Calculated properties

amorphous InGaZnO<sub>4</sub> (a-InGaZnO<sub>4</sub>), O atom (neighbours Zn at 1.92 Å (which has 4 O), In at 2.08 Å (5 O), In at 2.08 Å (5 O); 3.91 Å from the defect) at an O vacancy (charge 0; the missing O was bonded to 2 In and 2 Zn; nearest metals In at 1.4 Å, Zn at 1.8 Å, In at 2.4 Å, Zn at 2.8 Å and In at 3.8 Å) by LAK with a full core hole on r2SCAN geometries (remark: such values missed their lab check; a learned potential made the glass) => chemical shift of the O K absorption edge onset vs. the same atom with the defect absent -0.63 eV, O K-edge XAS centroid shift vs. the same atom in the defect-free structure -0.29 eV
gas-phase reaction [GaMe2Et]2 → 2 GaMe2Et by PBE0-D3(BJ) => dissociation enthalpy ΔH at 298 K 29.2 kJ mol⁻¹, molar reaction entropy Δ_rS_m at 298 K and 1 bar 214 J/(mol K)
the reaction Al(CH3CH(CH2)CH3)(iPr-amd)* → Al(CH3CH(CH2)CH3)* + iPr-amd* on Al/Co-terminated CoAl(110), iPr-amd: N,N'-diisopropylacetamidinate by r2SCAN+rVV10//rev-vdW-DF2 (remark: the same calculation in rev-vdW-DF2 missed its lab check; the slab's lower magnetic state isn't used) => E<sub>a</sub> from the adsorbed reactant 0.51 eV
I abstraction from CuI* by Al(N(CH<sub>3</sub>)<sub>2</sub>)3* to produce Cu* and Al(N(CH<sub>3</sub>)<sub>2</sub>)3I* on the Al-terminated θ-CuAl<sub>2</sub>(001) slab by harmonic transition-state theory on optB88-vdW//rev-vdW-DF2 (remark: the same calculation in rev-vdW-DF2 missed its lab check on barriers; the saddle is only one stage's, and another may be higher; DFT didn't follow the whole path) => log10 of the forward rate constant in s⁻¹ at 200 °C, per site at unit coverages -1.5, log10 of the forward rate constant in s⁻¹ at 300 °C, per site at unit coverages 0.8, log10 of the forward rate constant in s⁻¹ at 400 °C, per site at unit coverages 2.4
clean (100) surface of tungsten, one impact of a neutral 25 eV He atom, incident along the normal, on a line that passes 1.18 Å from W at the top and 1.37 Å from W 1.5 Å below the top, slab at 0 K by r2SCAN molecular dynamics (remark: not checked against measurements; one trajectory, not a mean) => number of unhealed bond breaks in the slab 0.00
F-terminated monoclinic ZrO<sub>2</sub>(001) (7.5 bridging F/nm²) by HSE06 ΔSCF on r2SCAN+rVV10 geometries (remark: its lab check passed, but had no case like this; its calibration, in a metal, may not carry over) => interior Zr 3d5/2 XPS peak position (ca. 5 Å deep) on a vacuum-referenced binding-energy scale calibrated with one measured line 187.83 eV
cadmoselite (cadmium selenide), Cr<sub>i</sub> by HSE06 (remark: a lower state may be missing; spin-orbit coupling matters here, and is left out; less sure for a partly filled d or f shell; this method missed its lab check) => trap level E<sub>t</sub> − E<sub>v</sub> (+2/+1) 0.87 eV, trap depth E<sub>c</sub> − E<sub>t</sub> (+2/+1) 0.72 eV
C49-titanium disilicide, grain-boundary-free, perfectly rough surfaces (p = 0), orientationally averaged by r2SCAN + a Boltzmann size-effect model (remark: not checked against measurements; its bulk resistivity comes from a calculation that missed its lab check) => thin-film resistivity at 295 K and 5 nm thickness 47.8 μΩ cm, thin-film resistivity at 295 K and 10 nm thickness 35.1 μΩ cm, thin-film resistivity at 295 K and 20 nm thickness 28.1 μΩ cm, thin-film resistivity at 295 K and 50 nm thickness 23.7 μΩ cm